DFT results

zinc-blende Si$_{0.5}$Ge$_{0.5}$, B$_\text{Ge}$–V$_\text{Si}$ complex, ordered-alloy cell, N↑ − N↓ equivalent to 1 μB with defect charge 0 and 2 μB with defect charge -1; HSE06 hybrid DFT (remark: the spin is unsure; such barriers missed their lab check, and real ones can be far lower); activation barrier for capture of an electron at charge 0, Marcus model 0.48 eV; ΔE$_b$ for h⁺ capture (Marcus), initial charge state -1 0.14 eV
CHCCH(ads) on Rh(111); rev-vdW-DF2 (remark: this method missed its lab check); formation energy w.r.t. CH$_4$(g) + H$_2$(g) 3.07 eV
W at the symmetric (11$\bar{2}$4)[1$\bar{1}$00] tilt GB in Ru (hcp), substituted for Ru, areal solute concentration 1.55 atoms/nm²; r2SCAN + Landauer transport (remark: this method missed its lab check on pure metals' clean boundaries; may not be converged); increase in resistance-area product over the clean boundary -0.003 fΩ m²; RA 0.740 fΩ m²; mean probability of electron backscattering at the interface 56.6 %; area-normalised Landauer conductance, G/A 0.7646 ×10¹⁵ S/m²
dimerized Si(100) (2×1) with a monolayer of H, one on each dimer atom, C atom (in C6H10; bonded to 2 C, and to Si of the surface; one of 2 alike) of reacted 3-hexyne (inserted into a surface Si-Si bond), adsorbed at a surface density of 0.85 × 10¹⁴ per cm²; PBEsol ΔSCF on r2SCAN+rVV10 geometries (remark: not checked against measurements; other products may be lower); core-level C 1s binding-energy shift (relative to C bonded to 2 C in gaseous hexyne) -1.37 eV
Ni3Al (Pm-3m), C trapped at a vacancy of Al; r2SCAN meta-GGA (remark: not checked against measurements; run without spin, though r2SCAN would give the crystal moments); base-10 logarithm of the number of vacancies per host atom needed to bind half of the carbon atoms at 100 °C -4.1; base-10 logarithm of the number of vacancies per host atom needed to bind half of the carbon atoms at 400 °C -2.9; base-10 logarithm of the number of vacancies per host atom needed to bind half of the carbon atoms at 800 °C -2.4
gas-phase reaction CH3C(CH3)C(CH3)CH3 → CH3C(CH3)CCH3 + CH3; ωB97M(2)//PBE0-D3(BJ) (remark: not checked against measurements); ΔH$_{rxn}$ at 298 K 409.7 kJ/mol
V_O in a TaN(001)/m-HfO$_2$(001)/TaN(001) stack, in the m-HfO$_2$ dielectric, 4.4 Å from the terminating plane of the electrode at interface 1, first shell of 3 Hf, density per area 7.5×10¹³ cm⁻²; LAK (remark: one site in one model; unstable Bader basins); defect-to-electrode electron transfer (Bader charge analysis) -0.02
sapphire (aluminum(III) oxide), Ge$_\text{Al}$–V$_\text{Al}$ complex, charge +1, spin 3/2, about C3 symmetry, nucleus: Al with 6 O at 1.85 to 1.97 Å, 4.0 Å from the atom with the most spin, mean of 3 alike; PBEsol on HSE06 geometries (remark: a state with opposed spins is lower; the ground state is unsure); ²⁷Al C$_Q$ 2.90 MHz; ∫(ρ↑ − ρ↓) dV over the atom's Voronoi cell 0.007 electrons
a-InGaZnO (In:Ga:Zn = 1:3:6), O atom (neighbours Zn at 1.85 Å (which has 3 O), Zn at 1.90 Å (4 O), Zn at 1.94 Å (4 O); 2.81 Å from the defect) at an O vacancy (charge 0; the missing O was bonded to 1 In, 1 Ga and 1 Zn; nearest metals Ga at 1.7 Å, In at 1.8 Å, Zn at 2.5 Å, Zn at 3.3 Å and Zn at 3.5 Å), 1 eV line broadening, absolute energy scale set by the measured peak of ZnO; r2SCAN with half a core hole (remark: not checked against measurements; a learned potential made the glass); O K-edge absorption intensity at the top of peak 1 of 4 (as a cross section) 0.98 Mb; O K-edge XAS peak cross-section (peak 2 of 4) 1.02 Mb; maximum cross-section of the 3rd of 4 peaks in the O K-edge absorption spectrum 0.56 Mb; peak absorption cross section σ$_{peak}$ at the oxygen K edge (4th peak out of 4) 0.46 Mb
SrAu$_2$ (Imma), r2SCAN-relaxed structure, a < b < c; r2SCAN + spin-orbit coupling; a-axis ρ₀λ figure of merit in the constant-mean-free-path approximation 16.3 ×10⁻¹⁶ Ω m²; product of bulk resistivity and electron mean free path for current along b, with constant mean free path 28.2 ×10⁻¹⁶ Ω m²; resistivity–mean free path product for transport along c, constant-λ approximation 18.1 ×10⁻¹⁶ Ω m²; constant-mean-free-path ρλ (harmonic mean over the three principal axes) 19.7 ×10⁻¹⁶ Ω m²
surface-bound SiF$_3$N(CH$_3$)$_2$ on silicon-terminated C54-TiSi$_2$(111); optB88-vdW//rev-vdW-DF2 (remark: the same calculation in rev-vdW-DF2 missed its lab check); adsorption energy E$_{ads}$ (negative = bound) -0.62 eV; formation energy with gas-phase CH$_4$, NH$_3$, SiH$_4$, HF and H$_2$ molecules as reference -3.40 eV
beta-Si3N4 (P63/m), Al on Si's site next to interstitial O, charge -1, atom: O with 1 N at 1.51 Å and 1 Al at 1.88 Å, part of the defect; HSE06 ΔSCF on r2SCAN geometries (remark: such values missed their lab check); O 1s XPS chemical shift vs. O on the N site (q = +1) -3.64 eV
monoclinic HfO2 (P21/c), Al on Hf's site next to N on O's site, charge +3, spin 1/2, on the O site with 3 Hf at a mean 2.08 Å, about C1 symmetry, nucleus: Hf with 6 O at 2.00 to 2.24 Å and 1 N at 2.84 Å, 2.84 Å from the atom with the most spin; PBEsol on HSE06 geometries (remark: the isotropic part lacks core polarization); isotropic component of the ¹⁷⁷Hf hyperfine tensor 0.79 MHz; ¹⁷⁷Hf dipolar HFC A$_{dip}$ (A∥ = A$_{iso}$ + 2A_dip) 1.96 MHz
free-standing puckered SnSe ML with N at one Se site; rev-vdW-DF2; stable charge state at midgap Fermi level -1 e
hydroxylated bixbyite Y2O3(111), with 3.1 bridging OH per nm², after adsorbing 0.5 HF per nm², reaction HF(g) → HF(surface, split or whole), 1.94 nm² cell; rev-vdW-DF2//r2SCAN+rVV10 (remark: not checked against measurements); coverage-averaged reaction energy, 0 → this coverage -2.22 eV
amorphous In$_2$O$_3$ (a-In$_2$O$_3$), O atom (bonded to 4 In at 2.17 to 2.27 Å), pristine structure from quench run 4; HSE06 on r2SCAN geometries (remark: such values missed their lab check; a learned potential made the glass); ¹⁷O quadrupolar coupling constant C_Q 2.70 MHz